Calculated properties

According to r2SCAN+rVV10, the reaction O-H* + AlCl3 → O-AlCl2* + HCl (first ligand exchange) on Si(100)-(2×1) fully terminated by H–Si–Si–OH dimers, all oriented the same way along the row (1.18 nm² cell) has a change in the supercell dipole moment along the outward surface normal from the pre-reaction surface to the TS of -0.98 e Å, a Hirshfeld (stockholder) charge of the reacting H atom in the transition structure of 0.08 e, a Hirshfeld (stockholder) charge of the reacting Al atom in the transition structure of 0.42 e, a Hirshfeld (stockholder) charge of the reacting Cl atom in the transition structure of -0.24 e and a change in outward dipole moment per cell from the pre-reaction to the post-reaction surface (any gaseous product removed) of -0.59 e Å.